First-principles data

At the HSE06 level, orthorhombic Ti3Zr2Pb5O15 in Cmm2, orthorhombic shows a formation energy per atom of -2.44 eV/atom.
At the RPBE level, the (211) surface of CoNi3Ge8 in Pm-3m (no spin) shows a specific surface energy of 0.79 J/m2.
At the r2SCAN level, a neutral Ag vacancy in Ag3Sn2Si3P6 in I-43m shows a total magnetic moment change ΔM upon vacancy formation of 0.00 μ_B.
At the r2SCAN level, WC-type MoC (10-10) shows a specific surface energy of 3.52 J/m2.
At the HSE06 level, orthorhombic TiO5S in P212121, orthorhombic shows a calculated smallest direct gap of 4.26 eV.
According to r2SCAN, orthorhombic HgSO4 in Pmn21, orthorhombic has a net spin moment of 0.00 Bohr magnetons per atom.
According to r2SCAN+rVV10, tetragonal Ni2SrAs2 (103) in I4/mmm, tetragonal (spin-restricted) has a specific surface energy of 0.80 J/m2.
At the r2SCAN with independent particles and HSE06's gap level, Hf2(CN2)N2 in P-3m1 (gap: HSE06, wavelength: 589, thickness: 500) shows a spread in the absorption edge across light polarizations of 0.46 eV, an absorption coefficient at 589 nm of 0.00 per μm, a theoretical maximum solar cell efficiency for a film 500 nm thick of 0.0 %, an electronic contribution to the relative permittivity at the independent-particle level of 5.72 and an Abbe value of 23.6.
According to r2SCAN, W6Fe6C in Fd-3m has a formation energy per atom of 0.05 eV/atom.
According to r2SCAN, hexagonal InPdY in P-62m, hexagonal has an average volume per atom of 21.8 Å³ per atom.
At the r2SCAN+rVV10 level, a neutral Se vacancy in K2GeSe4 in P21/c shows a total magnetic moment change ΔM upon vacancy formation of 0.00 μ_B.
According to r2SCAN, tetragonal Ga2Au2Sr in P4/nmm, tetragonal has an average volume per atom of 21.4 Å³ per atom.